Computed values

Ca2Fe2Ge2N(010) (C2/m), slab thickness = 5.9 Å | r2SCAN+rVV10 | calculated band gap E_g: 0.00 eV
Ca2PtAu(110) (P4/mmm), slab thickness = 7.4 Å | HSE03 | calculated band gap E_g: 0.00 eV
ordered Cd0.6Zn0.4Se0.8Te0.2 (Imm2) | r2SCANh | calculated largest gap near E_F: 1.374 eV | calculated E_gap (HOMO-LUMO): 1.374 eV
TiIn2 (Cmmm), (100) surface, 4.2 Å film | DFT-HSE06 | density of states within about 0.2 eV of the Fermi energy: 0.787 states/eV per atom
Co2PdNi2(10-11) (R-3m), slab thickness = 8.8 Å | DFT-r2SCAN | work function Φ: 4.57 eV
wurtzite CdS (P63mc), W substituting for Cd, 1 in 18 | optPBE-vdW (remark: doubtful: it includes the strain energy of another functional's geometry) | energy of substitution: 3.84 eV
Pb4SnS3Se2(010) (Cm), slab thickness = 4.2 Å | vdW-DF-cx | EA: 3.15 eV
MgZrRh (Pnma) | DFT-PBEsol | formation energy from the elements: -0.53 eV per atom
TaRuPtPd (Pmmm) | DFT-r2SCAN | lattice parameter a: 3.823 Å | b-axis lattice constant: 3.877 Å | lattice constant c: 4.048 Å
MgHfNiCu (F-43m), Mn substituting for Cu, 1 in 8 | DFT-PBEsol | density of states within about 0.4 eV of the Fermi energy: 0.667 states/eV per atom
VCrFe2 (F-43m), (110) surface, 8.0 Å film | AM05 (remark: doubtful) | work function Φ: 4.58 eV
WRu3Si2(110) (P4/mmm), slab thickness = 8.1 Å | rev-vdW-DF2 (remark: doubtful) | density of states within about 0.2 eV of the Fermi energy: 0.522 states/eV per atom
HgGaTeI (P3m1) | DFT (LDA) | V/N: 30.3 Å3/atom
InGa5Al2Sb8 (P1), neutral Ga-on-Al antisite (site 1 of 2), 32-atom cell | DFT-r2SCAN | average outward displacement of the defect's nearest neighbors: -0.009 Å | displacement d_max of the most displaced host atom: 0.012 Å
Ti6AuGa5 (Immm), (001) surface, 5.9 Å film | DFT (LDA) | work function Φ: 3.92 eV
MgRuNiGa (F-43m) | OFR2 | density of states within about 0.4 eV of the Fermi energy: 0.441 states/eV per atom
Hf2Zr2C3 (P-1) | DFT (LDA) | density of states within about 0.4 eV of the Fermi energy: 0.347 states/eV per atom
CaPtGa5 (P4/mmm), Al substituting for Ga (12-fold site), 1 in 20 | DFT-r2SCAN | density of states within about 0.4 eV of the Fermi energy: 0.280 states/eV per atom
Nb2W2Mo3(001) (C2/m), slab thickness = 21.1 Å | DFT-PBEsol | surface energy: 3.63 J/m^2
Sn6Ge2Te3Se5 (I4/mmm) | optB88-vdW (remark: doubtful: it includes the strain energy of another functional's geometry) | mixing energy relative to Sn3GeTe4 and Sn3GeSe4 in the P4/mmm structure: 12.49 meV per atom
Hf2Zr4Nb2CN7 (C2/m), middle pair | DFT-HSE06 | density of states within about 0.4 eV of the Fermi energy: 0.298 states/eV per atom
ordered Cd0.75Hg0.25S (P-4m2) | DFT-HSE06 | calculated largest gap near E_F: 1.600 eV | calculated E_gap (HOMO-LUMO): 1.600 eV
ordered K0.4Li0.6I (C2/m), Mg on the Li site (MgLi) (4-fold site), 1/9 substitution | HSE06+SOC | calculated largest gap near E_F: 2.893 eV | calculated E_gap (HOMO-LUMO): 1.073 eV | net spin magnetization integrated over the cell: 0.998 μB | largest single-site spin moment (m_max): 0.152 μB | largest absolute orbital contribution to an atom's magnetic moment: 0.002 μB
Pt3Sn2SeS9 (Cm), 2D slab, 2-layer | optB88-vdW (remark: doubtful) | EA: 4.90 eV